Within PBEsol on r2SCAN+rVV10 geometries, a freestanding Hf<sub>0.5</sub>Zr<sub>0.5</sub>O<sub>2</sub> membrane with (001) faces and 8 cation layers, derived from the polar oIII polymorph (Pca2_1) (polar axis c, Hf and Zr in alternate planes, in-plane lattice relaxed, with areas as cut, bare, faces named by its polarization as cut) (remark: not checked against measurements; the film left that phase as it relaxed, and what it became depends on the search) is found to have a slab energy in excess of the bulk crystal divided by the total area of both surfaces of 1.254 J/m2 and an excess energy over the monoclinic bulk crystal (space group P21/c) of 314.6 meV per cation.

a wurtzite ZnO (0001) slab model (space group P63mc, 6 cation layers, no substrate) (bare) was studied in r2SCAN+rVV10 (remark: not checked against measurements; the relaxation didn't fully converge; unsure, as the film's gap is nearly or fully closed in r2SCAN+rVV10; includes the effect of the field from its faces' net charge; it may have no barrier to the lower form; only metastable), where its slab energy in excess of the bulk crystal divided by the total area of both surfaces equals 1.992 J/m2, its energy difference ΔE relative to the bulk P63mc wurtzite polymorph equals 374.6 meV per cation and its ΔE above the lowest-energy configuration found for the same film equals 27 meV per cation.

a freestanding ZrO<sub>2</sub> membrane with (001) faces and 6 cation layers, derived from the polar oIII polymorph (Pca2_1) (polar axis c, with 1 × (O²⁻ added on the positive face and O²⁻ taken off on the negative face) per 27 Å² cell, faces named by its polarization as cut) was studied in PBEsol on r2SCAN+rVV10 geometries (remark: not checked against measurements; the film left that phase as it relaxed, and what it became depends on the search), where its slab energy in excess of the bulk crystal divided by the total area of both surfaces equals 1.373 J/m2, its excess energy over the monoclinic bulk crystal (space group P21/c) equals 433.6 meV per cation and its E<sub>vac</sub> at the face with positive polarisation charge referenced to E<sub>vac</sub> at the face with negative polarisation charge equals 0.00 eV.